Simulation summary

According to HSE06 ΔSCF on r2SCAN geometries, Ca_Al-C_Al in alpha-alumina (charge 0, atom: Ca with 6 O at 2.06 to 2.32 Å and 1 C at 2.99 Å, part of the defect) (remark: such values missed their lab check, which had only other elements) has a Ca 2p core-level binding energy shift relative to substitutional Ca on the Al site in charge state -1 of 0.93 eV.
According to r2SCAN ΔSCF on r2SCAN+rVV10 geometries, a Br atom (bonded to Ti, and to 2 Ru of the surface; Br-Ti 2.61 Å, Br-surface Ru 2.60 to 2.75 Å) of intact adsorbed TiBr4 on Ru(0001)-p(2×2)-O (θ = 1/4, hcp sites) (surface coverage 0.99 nm⁻²) (remark: not checked against measurements; partly dissociated, with a bond stretched by over 18%; at best metastable, as a reacted form is lower; a bond of the surface opens) has a Br 3d5/2 binding energy shift relative to Br bonded to Ti in gas-phase TiBr₄ (work function of the adsorbate-free surface added) of -1.43 eV, a Br 3d5/2 BE shift, initial-state part (adsorbate-free surface WF added, reference: Br bonded to Ti in gas-phase TiBr₄) of 1.03 eV and a Br 3d5/2 BE shift due to final-state effects, referenced to Br bound to Ti in TiBr₄ vapor (WF of the adsorbate-free surface added to the BE) of -2.46 eV.
At the optB86b-vdW on r2SCAN geometries level, vacancy-assisted Fe migration in Ni₂Al₃ (P3̄m1, no. 164) (substitutional on the Ni site, paired with V_Ni) shows a Fe magnetic moment in the lowest-energy configuration of 0 μ_B.
According to ωB97M-V//ωB97X-D3(BJ), the product complex of the gas-phase ligand exchange MoO2Cl2 + In(CH3)3 → MoO2(CH3)Cl + In(CH3)2Cl (singlet) (remark: not checked against measurements) has a H(298 K) − ΣH(free reactants, 298 K) of -115.4 kJ/mol.
According to r2SCAN, a single Ge vacancy in the near-interface region of SiO₂ on (001)-oriented Ge (4.9 Å into the Ge from interface 1, at a site bonded to 4 Ge) (remark: one site in one model; a nearby site is lower; a lower state of another sort isn't counted; not converged with the cell's size; the same calculation in HSE06 missed its lab check) has a U_eff (q = -3) of 0.27 eV.
At the rev-vdW-DF2 level, COOH adsorbed on Ir(111) precovered with 7.8 CO per nm² (1.03 nm² cell) (remark: this method missed its lab check on clean surfaces; the layer rearranges into a higher form than its reference, and a lower one may exist) shows a formation energy relative to H₂O(g), CH₄(g) and H₂(g) of 1.53 eV and an adsorption energy penalty vs. the clean surface (positive = weaker binding) of 0.50 eV.
At the binary-encounter-Bethe (BEB) theory on G0W0 levels//ωB97X-D3(BJ) level, gaseous SiHFCl (name: chlorofluorosilyl radical) (remark: not checked against measurements) shows a total electron impact ionisation cross-section at 10 eV of 0.0440 Å², a total electron impact ionisation cross-section at 12 eV of 0.230 Å², a total electron impact ionisation cross-section at 15 eV of 0.925 Å², a total electron impact ionisation cross-section at 20 eV of 2.57 Å², a total electron impact ionisation cross-section at 30 eV of 5.06 Å² and a total electron impact ionisation cross-section at 50 eV of 7.12 Å².
According to optB86b-vdW, the SnS₂ monolayer supported on a polar α-In₂Se₃-like In₂Te₃ monolayer ((2×2)/(√3×√3)R30° supercell, polar layer strained to match, polarization pointing toward SnS₂ on its tetrahedral side) (remark: not checked against measurements; rough, as the gap is nearly or fully closed) has a ΔE_C (SnS₂ − polar layer) of -0.648 eV and an energy of the SnS₂ conduction band bottom minus the vacuum energy under the polar layer of -5.492 eV.
At the harmonic transition-state theory on rev-vdW-DF2 level, PFO* → PO* + F* on Pt(111) (remark: this method missed its lab check on barriers) shows a log10 of the forward rate constant in s⁻¹ at 200 °C of 1.9, a log10 of the forward rate constant in s⁻¹ at 300 °C of 3.9, a log10 of the forward rate constant in s⁻¹ at 400 °C of 5.3 and a lg(k_rev/s⁻¹) at 300 °C, site-normalised, unit coverages of 10.3.
According to r2SCAN + harmonic transition-state theory, •Si≡(Ge,O,Si) dangling bond near the interface of the HfO₂/SiO₂/Si₀.₇₅Ge₀.₂₅(001) stack with the Si₀.₇₅Ge₀.₂₅ strained to Si (0.6 Å into the Si0.75Ge0.25 from interface 1, the upper (001) face of Si0.75Ge0.25 against SiO2, total charge 0, reaction: Si• + H2O → Si-OH + H) (remark: one path at one site in one model; the released atom ends up bonded, not free; an end point may not be fully relaxed; the products have a lower arrangement; only H's modes are counted; no tunnelling; not checked against measurements) has a k_r,H/k_r,D at 125 °C of 1.9 and a k_r,H/k_r,D at 400 °C of 1.6.
At the PW6B95-D3(BJ)//ωB97X-D3(BJ) level, MoO₂Cl₂ + HF → MoO(OH)Cl₂F (addition, gas phase) (remark: not checked against measurements) shows an activation enthalpy at 298 K relative to the separated reactants on the singlet surface of 56.5 kJ/mol.
At the transition-state theory on HSE06-D3(BJ)//r2SCAN+rVV10 level, the reaction Si-H* + AlMe2Cl → Si-Me* + AlHMeCl (ligand's swap with surface hydrogen) on dimerized silicon (100)-(2×1) with one Si–H bond per dimer atom (cell area 1.18 nm²) (remark: not checked against measurements) shows a log10 of the rate constant (s⁻¹) for reaction from the adsorbed state at 300 °C of 1.6 and a log10 of the rate constant (s⁻¹) for reaction from the adsorbed state at 400 °C of 3.0.
According to G0W0@ωB97X-D3(BJ)//ωB97X-D3(BJ), gaseous SnCl4(NCMe) (name: (acetonitrile)tetrachlorotin) (remark: not checked against measurements) has a binding energy of the occupied level numbered 8 from the HOMO, degenerate sets counted once of 17.2 eV, a binding energy of the occupied level numbered 9 from the HOMO, degenerate sets counted once of 17.2 eV, a binding energy of the occupied level numbered 10 from the HOMO, degenerate sets counted once of 18.5 eV, a binding energy of the occupied level numbered 11 from the HOMO, degenerate sets counted once of 24.2 eV, a binding energy of the occupied level numbered 12 from the HOMO, degenerate sets counted once of 24.8 eV and a binding energy of the occupied level numbered 13 from the HOMO, degenerate sets counted once of 25.5 eV.
At the harmonic transition-state theory on rev-vdW-DF2 level, Hf(NH₃)Cl₂* → Hf(NH₃)Cl* + Cl* on Hf/N-terminated HfN(100) (remark: this method missed its lab check on barriers) shows a log10 of the forward rate constant in s⁻¹ at 200 °C of 2.6, a log10 of the forward rate constant in s⁻¹ at 300 °C of 4.3 and a log10 of the forward rate constant in s⁻¹ at 400 °C of 5.5.
According to RPBE ΔSCF on r2SCAN+rVV10 geometries, a C atom (in C2H5Zn; bonded to 3 H and C) of the adsorbed product of the step ZnEt2 → ZnEt* + Et* on bare Pd(111) surface (surface coverage 0.95 nm⁻²) (remark: not checked against measurements; the product may have lower forms) has a ΔBE (C 1s, adsorbate-free surface WF added) vs. C bonded to 3 H and C in DEZn gas of -1.27 eV.
At the HSE06 on r2SCAN geometries level, Co interstitial in hydrogenated amorphous silicon carbonitride (a-SiCN:H, 21 at.% H) (net charge +2, Fermi energy at midgap, cell average over ground-state sites) (remark: not checked against measurements; the glass is a bond-switching model; the guest binds to a flaw of the glass in some cells; the glass settled further in some cells) shows a solution energy referenced to the isolated Co atom of -1.43 eV.
At the r2SCAN ΔSCF level, the metal atom (of those within 4 Å) whose 1s level changes most at an O vacancy (charge +2) in low-density non-crystalline InGaZnO₄ (mass density 5.24 g/cm³) (remark: not checked against measurements; a learned potential made the glass; without the cell's charged background, about 0.2 eV higher per unit of positive charge; some sites aren't minima in HSE06; some sites include a lasting rearrangement of the glass) shows an average In 3d binding energy shift for 6 sites occupied by In, with respect to the In average in the defect-free film of 0.61 eV, a lowest In 3d chemical shift from the mean indium binding energy in the defect-free film (6 sites where the atom is indium) of 0.34 eV and an In 3d core-level binding energy shift relative to the In average in the defect-free film (maximum over 6 sites where the atom is In) of 1.18 eV.
At the dielectric-dependent r2SCAN hybrid on r2SCAN geometries level, Ga on Si's site at the Si core of the Frank partial of vacancy type in silicon carbide (SiC) (P6₃mc, no. 186) (4H polytype, b = 1/4[0001], line direction ⟨11-20⟩, fault plane (0001), lowest-energy core found, one defect every 12.3 Å along the line) (remark: the same calculation in r2SCAN missed its lab check in Si; the clean core has a lower form, which was corrected for) shows a defect–dislocation binding energy at midgap E_F, q = 0 at the core and q = -1 in the bulk, positive for attraction of 1.08 eV.
At the r2SCAN on HSE06 geometries level, the point defect Feᵢ in diamond-cubic germanium (at the measured lattice, charge +1, spin 3/2, about C3v symmetry, nucleus: Ge with 4 Ge at 2.44 to 2.45 Å, 4.73 Å from the atom with the most spin, mean of 3 alike) shows a net spin within the atom's Voronoi cell of 0.005 electrons.
At the r2SCAN level, an O atom (bonded to 1 Ga and 2 Zn at 1.83 to 2.06 Å) in Ga-Zn-O in the amorphous phase (Ga:Zn at. ratio 1:2) (melt-quench model no. 5, without defects) (remark: such values missed their lab check; a learned potential made the glass) shows a C_Q(¹⁷O) of 4.09 MHz and an EFG asymmetry parameter η of 0.40.
At the r2SCAN level, the oxygen vacancy with added chlorine near the interface between HfSiO₄ and (001) silicon (interface 1 (upper Si(001) against HfSiO₄) + 0.4 Å into a-HfSiO₄) (remark: one site in one model; shallow levels aren't counted) shows a stable defect charge state q from VBM to CBM of Si of 1 e.
At the ωB97M-V//ωB97X-D3(BJ) level, the gas-phase dissociation Se(NH2)(OtBu)⁺ → Se(NH2)⁺ + OtBu (remark: not checked against measurements; spin-contaminated) shows an energy of dissociation at 0 K of 2.98 eV.
According to r2SCAN, the point defect Rh_Zr in monoclinic zirconia (P2₁/c, no. 14) (in the q = -3 charge state) has a Q_Zr (Bader, single atom at r = 4.1 Å from the defect centre) of 2.63 e.
At the HSE06 on r2SCAN+rVV10 geometries level, PbZrO₃ crystallized in a perovskite lattice (unstressed R3c structure) (remark: not checked against measurements) shows a calculated E_gap of 4.09 eV.